Computed values

RPA@r2SCAN run on K₄Na₂PBi [#187] finished: formation energy = -0.44 eV per atom
HISS run on ZrHf₃CN₃ [#123] finished: volume = 11.8 Å³ per atom